Calculated properties

At the r2SCAN+rVV10 level, a vacuum-separated Hf0.5Zr0.5O2 (112) slab containing 8 cation planes and constructed from the tetragonal structure (space group P42/nmc) (indices for lattice parameters 3.6, 3.6 and 5.2 Å, cation planes alternately Hf and Zr, ε_biaxial = +3%, pristine surfaces) (remark: the same calculation in HSE06 missed its lab check; it may have no barrier to the lower form; only metastable; the k-mesh can miss a band edge) shows a bulk-referenced ionization potential (average of the two surfaces) of 7.00 eV.
According to HSE06 on r2SCAN geometries, an In atom (bonded to 5 O; 2.57 Å from the defect) at interstitial H (charge +1; as a hydroxyl; nearest metals In at 2.6 Å, In at 2.7 Å, Zn at 2.9 Å, In at 3.2 Å and In at 3.3 Å) in amorphous oxide with a metal composition of In:Ga:Zn = 4:2:3 (remark: such values missed their lab check, which had only other elements; a learned potential made the glass) has a ¹¹⁵In quadrupole coupling C_Q (eQV_zz/h) of 96 MHz.
According to PBEsol, wurtzite ZnO containing 16.7 at.% magnesium relative to total cations ((0001) film, +3% biaxial strain, one Zn40Mg8O48 SQS, single-domain) (remark: the same calculation in r2SCAN+rVV10 missed its lab check) has a clamped-film piezoelectric coefficient d33,f along the film normal of 13.49 pm/V.
According to r2SCAN+rVV10, Al on Ge's site in alpha-GeSe (Pnma) has a number of singly occupied orbitals in the +1 charge state of 0.0, a number of singly occupied orbitals in the 0 charge state of 1, a number of singly occupied orbitals in the -1 charge state of 0.0 and a m_loc(Al), q = 0, PAW-sphere projection of 0.17 μ_B.
According to HSE06 on r2SCAN+rVV10 geometries, wurtzite Ga0.75Sc0.25N containing 2.08 at.% yttrium relative to total cations (no applied stress, one SQS realization with cell contents Ga35Sc12YN48) (remark: this method missed its lab check) has a computed energy band gap (counting any defect levels) of 3.6 eV.
At the ωB97M-V//ωB97X-D3(BJ) level, the gas-phase dissociative electron attachment e⁻ + NbI → Nb⁻ + I (remark: not checked against measurements; includes a large, rough spin-orbit shift; an atom's spin-orbit lowering may be too small) shows a thermodynamic threshold (T = 0 K) of 2.40 eV.
According to harmonic transition-state theory on r2SCAN+rVV10//rev-vdW-DF2, the reaction Ru(CH2CHCHCH2)(PhEt)* + O* → Ru(CH2CHCHCH2)* + cyclo[C(CH2CH3)CH(O)CHCHCHCH]* on Ru(10-15) (PhEt: ethylbenzene) (remark: the same calculation in rev-vdW-DF2 missed its lab check on barriers; the path may rise further; a much lower path may exist; only an estimate, as no saddle converged) has a common logarithm of the rate constant of the forward reaction in s⁻¹ per site, at 200 °C and unit coverages of -23.7, a common logarithm of the rate constant of the forward reaction in s⁻¹ per site, at 300 °C and unit coverages of -17.9, a common logarithm of the rate constant of the forward reaction in s⁻¹ per site, at 400 °C and unit coverages of -13.8 and a 300 °C reverse rate constant per site at unit coverages, log10(k/s⁻¹) of -18.2.
According to DD-r2SCAN, Al on Ga's site next to F on N's site in wurtzite GaN (P63mc) (in its lowest form at each charge) (remark: its two charges lie on unlike sites or axes; not checked against measurements) has a charge-state transition level (2+/0) referenced to the VBM of 2.81 eV, a pressure coefficient of the energy separation from the VBM up to the (+2/0) level of -5 meV/GPa and a pressure coefficient of the depth of the (+2/0) charge transition level below the conduction band edge of 42 meV/GPa.
According to PBEsol, Ru-site Al at the commensurate RuAl(110)/TiN(111) heterointerface, N-terminated on the TiN side (interface supercell with 13:21 surface cells, twist 11.3°, TiN strain components 1.7% and -1.2%, 1 antisite atom per 1.64 nm²) (remark: not checked against measurements; an idealized interface, with no sites tried inside the TiN) has an energy change on moving the solute from a substitutional site in bulk RuAl to the most stable segregation site of -1.49 eV.
According to harmonic transition-state theory on r2SCAN+rVV10//rev-vdW-DF2, the elementary step AlF3* → AlF2* + F* on the Al-terminated (110) surface of γ-TiAl (remark: the same calculation in rev-vdW-DF2 missed its lab check on barriers; the slab's lower magnetic state isn't used) has a log10 of the forward rate coefficient in s⁻¹ at 200 °C of 4.4, a log10 of the forward rate coefficient in s⁻¹ at 300 °C of 5.9, a log10 of the forward rate coefficient in s⁻¹ at 400 °C of 7.0, a 300 °C reverse rate constant per site at unit coverages, log10(k/s⁻¹) of 10.6 and a log10 of the reactive sticking probability at 300 °C of 0.0.
According to ωB97M-V//ωB97X-D3(BJ), the dissociation of IrH(CO)4⁺ into IrH(CO)3⁺ and CO in the gas phase (remark: not checked against measurements; far from the other functionals) has an E_diss at 0 K of 1.38 eV.
According to PBE0-D3(BJ), gaseous PtBr4 (remark: a ground state's spin is unsure) has an energy of the broken-symmetry singlet relative to the triplet of 6.9 kJ mol⁻¹.
According to r2SCAN+rVV10, the reaction Hthd → thd* + H* (by O-H scission; Hthd = 2,2,6,6-tetramethyl-3,5-heptanedione (enol)) on bare (111) face of copper (lateral cell area: 1.48 nm²) (remark: not checked against measurements) has an adsorbed-product state energy with respect to the isolated reactants of -1.32 eV.
According to r2SCAN ΔSCF on r2SCAN+rVV10 geometries, a surface Hf atom (bonded to 5 O, and to F of the adsorbate; 1.1 Å below the adsorbate-free surface's top heavy atom) beside reacted F2 (split into 2 × F (on Hf)) on pristine (-111) facet of m-HfO2 (adsorption density 0.76 nm⁻²) (remark: its lab check passed, but had no case like this; its calibration, in a metal, may not carry over; other products may be lower; less sure for a transition metal in a compound) has a BE(Hf 4f7/2) relative to E_vac of the surface prior to adsorption (single-line experimental calibration) of 21.79 eV.
At the HSE06 ΔSCF on r2SCAN+rVV10 geometries level, a surface N atom (bonded to 3 Si, and to Hf of the adsorbate; 1.2 Å below the adsorbate-free surface's top heavy atom) beside the adsorbed product of the step N-Hf(NH2)(NMe2)2* + NH3 → N-Hf(NH2)2(NMe2)* + HNMe2 (earlier: Hf(NMe2)4 binds at N-H and loses NMe2 as HNMe2, then NH3 replaces the grafted group's NMe2 with NH2, releasing HNMe2) on β-Si3N4(0001) with 6.0 NH2 and 6.0 NH per nm² (coverage 0.67 per nm²) (remark: its lab check passed, but had no case like this; the product may have lower forms) shows a BE(N 1s) relative to E_vac of the surface prior to adsorption (single-line experimental calibration) of 400.72 eV and a binding energy offset of the nitrogen 1s photoemission peak from the substrate's own peak of 0.28 eV.
At the r2SCAN level, interstitial H in amorphous In-Ga oxide (In:Ga = 1:2) (charge +1, as a hydroxyl whose O is bonded to Ga at 1.97 Å, Ga at 1.99 Å, with the next O 2.53 Å from H) (remark: a learned potential made the glass; this method's wavenumbers just missed their lab check) shows a harmonic O–H stretch wavenumber of 3696 1/cm, an O-H bond length of 0.970 Å and a net atomic charge of H from Bader analysis of 0.61 e.
According to transition-state theory on rev-vdW-DF2//r2SCAN+rVV10, the reaction [C2H3O2]* + Hf(NMe2)4 → NMe2* + [C2H3O2]Hf(NMe2)3* (Hf(NMe2)4 = tetrakis(dimethylamido)hafnium) at a full inhibitor layer of acetic acid (bound by AcOH → C2H3O2* + ½ H2; 5.6 per nm²), less one molecule per cell, on clean (100)-oriented TiN surface (surface cell area 1.78 nm², p = 10 Pa) (remark: not checked against measurements; with estimated vibrations) has a log10 of the rate constant of the reverse reaction in s⁻¹ at 250 °C of 10.1.
According to PBEsol on r2SCAN+rVV10 geometries, perovskite-type SrTiO3 in which barium replaces 3 of the strontium atoms in 4 formula units (lowest arrangement found, (001) film at +1% biaxial strain, space group Pmm2, pseudocubic axes a ≤ b) (remark: this method missed its lab check; for one orientation of the dopants) has a high-frequency dielectric constant along a of 5.77, an optical dielectric constant along the b axis of 5.77 and a clamped-ion dielectric constant in the c direction of 6.26.
At the r2SCAN level, V_O + F near the interface of a-SiO2 on a-InGaZnO4 (model 2) (6.4 Å from interface 2 on the amorphous InGaZnO4 side) (remark: one site in one model; includes a wider rearrangement of the stack; a lower structure may be missing; not checked against measurements) shows an energy of reaction for passivation, atoms referenced to F2 molecules, Fermi energy at midgap of a-InGaZnO4 (negative = exothermic) of -3.01 eV and a passivation reaction energy at the midgap Fermi level of amorphous InGaZnO4, HF consumed and 1/2 H2 formed (negative if exothermic) of -0.19 eV.
At the HSE06-D3//r2SCAN+rVV10 level, HF(ads) on bare monoclinic-phase WO3(001) (0.92 intact molecules per nm²) (remark: not checked against measurements) shows an adsorption energy, negative when adsorption is favourable of -0.54 eV.
At the HSE06 level, a sodium dopant on a silicon site in tetragonal GeSi3 (#115) (ordered alloy, Wyckoff 2g, site coordination 2 Si + 2 Ge, d_avg = 2.38 Å) shows a Na–Ge nearest-neighbour bond length for charge -2 of 2.73 Å and a sodium displacement from the lattice site in the -2 charge state of 0.99 Å.
According to r2SCAN + a Boltzmann size-effect model, hexagonal Pd2Si (palladium silicide) (#189) ((0001) single crystal, transport along [11-20], fully diffuse surface scattering (p = 0)) (remark: not checked against measurements; its bulk resistivity comes from a calculation that missed its lab check; the phonons aren't converged) has a line resistivity at 295 K (5 nm CD, aspect ratio 1) of 71.3 uOhm cm, a line resistivity at 295 K (10 nm CD, aspect ratio 1) of 47.6 uOhm cm and a line resistivity at 295 K (20 nm CD, aspect ratio 1) of 35.6 uOhm cm.
At the ωB97M-V//ωB97X-D3(BJ) level, the gas-phase dissociation SnMe3(SiCl3)⁻ → SnMe3⁻ + SiCl3 (remark: not checked against measurements) shows an E_diss at 0 K of 2.03 eV.
According to r2SCAN+rVV10, a free-standing (110)-oriented anatase TiO2 film (I41/amd, 4 cation layers thick) (pristine surface) (remark: not checked against measurements) has a ⟨q_Bader⟩ of cations in cation layer 1 (surface layer = 1, average of both faces) of 2.20 e and a ⟨q_Bader⟩ of cations in cation layer 2 (surface layer = 1, average of both faces) of 2.28 e.